compound & symmetry & case & functional & remark & result & experimental value \\
\hline
AlCuNi & P3m1 & substitutional Cd impurity at the Cu site, 25% Cd & DFT-PBEsol & - & density of states within about 0.4 eV of the Fermi level 0.580 states/eV per atom & - \\
Ga$_{3}$P$_{2}$As & Imm2 & - & DFT-PBEsol & - & formation energy -0.37 eV per atom & - \\
NbZrHfN$_{3}$ & Imm2 & - & DFT (LDA) & - & calculated band gap 0.00 eV & - \\
NiAs-type CrTe(11$\bar{2}$0) & - & 8.2 Å film & RPBE & - & net magnetic moment 2.00 μB per atom & - \\
rhombohedral MoS$_{2}$ & - & 2D sheet, 3 layers & DFT (LDA) & doubtful & electron affinity 4.46 eV & MoS2 (P63/mmc): electron affinity 4 eV \\
GaAlN2 & Pmc21 & neutral H interstitial, 32-atom cell & DFT-PBE & - & calculated widest gap near the Fermi level 1.249 eV; calculated gap between filled and empty levels 0.813 eV & - \\
Bi$_{4}$PbTe$_{7}$ & P$\bar{3}$m1 & neutral interstitial Pb, 36-atom cell, from the pure elements & PBE+D3(BJ) & - & formation energy 1.71 eV & - \\
NbOI$_{2}$ & C2 & 2D sheet, 3 layers & PBE+D3(BJ) & - & ionization potential 5.20 eV & - \\
VNbTi$_{2}$Si$_{8}$ & Pmm2 & - & MACE-MPA-0 (machine-learned potential) & - & formation energy -0.48 eV per atom & - \\
NiCoHfSi$_{2}$ & C2/m & - & DFT-r2SCAN & - & lattice constant a 10.33 Å; lattice constant b 3.700 Å; lattice constant c 7.399 Å & - \\
ordered Al$_{0.75}$In$_{0.25}$P$_{0.5}$As$_{0.25}$Sb$_{0.25}$ & Pm & - & revTPSS & doubtful & mean electron effective mass 0.31 electron masses & - \\
ZnSiAs2 & R3m & Ag substituting for Zn, 1 in 7 & DFT-PBE & - & density of states within about 0.4 eV of the Fermi level 0.230 states/eV per atom & - \\
Hf$_{3}$Ge$_{3}$N$_{4}$O$_{6}$ & Amm2 & - & DFT-PBEsol & - & density 7.517 g/cm³; mean distance to the nearest neighbour 1.953 Å; lattice constant a 10.26 Å; lattice constant b 3.817 Å; lattice constant c 10.22 Å; mean distance from Hf to its 6 nearest neighbours 2.116 Å & - \\
moissanite-6H (SiC) & - & substitutional N impurity at the C site (site 3 of 3), 4.17% N & DFT-PBEsol & - & lattice constant a 3.077 Å; lattice constant c 15.08 Å; mean distance from the doped site to its 4 nearest neighbours 1.915 Å; change in volume per atom -0.448 % & - \\
GeSi$_{2}$N$_{4}$ & Cc & substitutional In impurity at the Ge site, 1 in 4 & DFT-PBEsol & - & substitution energy 2.70 eV & - \\
Al$_{2}$NiCo(0 0 1) & Cmcm & 4.1 Å film & EAM (force field) & - & surface energy 2.67 J/m² & - \\